Calculated properties

formula  space group  method  result
Ca₅S₆Sr  C2/m  hybrid DFT (HSE06)  calculated minimum direct band gap 4.03 eV; calculated band gap in the presence of spin-orbit coupling 3.39 eV
Cu₆Ga₆Sn  Immm  DFT (r2SCAN)  spectral reflectance R(λ) at 450 nm 75 %; spectral reflectance R(λ) at 550 nm 77 %; spectral reflectance R(λ) at 633 nm 76 %; spectral reflectance R(λ) at 650 nm 77 %
Tl2PuSnTe4  P2/m  r2SCAN+rVV10  Drude plasma frequency 1.57 eV; r.m.s. Fermi speed 2.51 ×10⁵ m/s; figure of merit ρ_0λ 55.9 ×10⁻¹⁶ Ω m²; minimum plasma energy ħω_p 0.47 eV; maximum plasma frequency 2.16 eV; resistivity scaling figure of merit ρλ for the best axis 28.2 ×10⁻¹⁶ Ω m²
AlCr₃  Pm3̄n  DFT (r2SCAN)  mean atomic volume 14.5 Å³ per atom
Sc6As2Se3S  C2/m  DFT (r2SCAN)  ratio of absorption cross-section to particle volume for a small sphere suspended in water at wavelengths of 400 to 700 nm 16 μm²/μm³; ratio of absorption cross-section to particle volume for a small sphere suspended in water at wavelengths of 700 to 1350 nm 19 μm²/μm³
C13H3BBr6F2N2S  P-1  r2SCAN+rVV10  hull distance 268 meV atom⁻¹; cohesive energy 5.05 eV/atom; ρ_calc 2.71 g/cc
F₇KPb₂Rb₂  C2/m  DFT (r2SCAN)  hole effective mass at 15 degrees from the crystallographic a direction 1.7 m0; hole effective mass along the b axis 2.2 m0; hole effective mass at 15° from the normal to the ab plane 2.9 m0
ytterbium oxyhydroxide (YbO(OH))  Pnma  DFT (r2SCAN)  hole effective mass along the b axis 1.9 m0; m_h* (∥ a) 4.5 m0; hole mass parallel to the c-axis 20 m0
Sr2CaMg3Sn4  P-4m2  DFT (r2SCAN)  average imaginary part of the interband relative permittivity (800–2500 nm) 9.3
C₄H₁₄Br₂N₂  P2₁/c  r2SCAN+rVV10  mean atoms-in-molecules (AIM) charge on C 0.14 e; mean atoms-in-molecules (AIM) charge on H 0.23 e; mean atoms-in-molecules (AIM) charge on N -1.13 e; mean atoms-in-molecules (AIM) charge on Br -0.75 e
AgO₈V₃  C2/m  DFT (r2SCAN)  electron density-of-states effective mass 2.6 m0; electron effective density of states (Nc) at 300 K 1e+20 per cm³; E_CB2 − E_CB1 0.36 eV; m_h 1.9 m0; m_dh* 6.4 m0; effective density of states at the valence band edge at 300 K 4.1e+20 per cm³
BaScS2F  P4/mmm  hybrid DFT (HSE06)  calculated minimum direct band gap 2.64 eV; calculated band gap in the presence of spin-orbit coupling 2.26 eV
Y4FeAg  C2/c  DFT (r2SCAN)  ρ_calc 5.41 g/cc
MnPd3In2  P4/mmm  DFT (r2SCAN)  Mn 3d PDOS per atom integrated over occupied states 5.4; occupied Mn 3d band centre relative to E_F -3.19 eV; Pd 4d PDOS per atom integrated over occupied states 9.4; occupied Pd 4d band centre relative to E_F -3.32 eV; In 5s PDOS per atom integrated over occupied states 1.0; occupied In 5s band centre relative to E_F -6.68 eV
Co₉PrSi₄  I4/mcm  DFT (r2SCAN)  Pr local moment (4f moments not included) -0.06 μ_B; Si local moment (4f moments not included) -0.05 μ_B
NbO₈TlV₂  Pnma  DFT (r2SCAN)  bulk-to-shear modulus ratio 1.68; longitudinal elastic wave velocity (v_l) 3.28 km s⁻¹; transverse sound velocity 1.89 km s⁻¹; Debye velocity 2.10 km s⁻¹; θ_Debye 250 K; minimum lattice thermal conductivity κ_min 0.63 W/(m·K)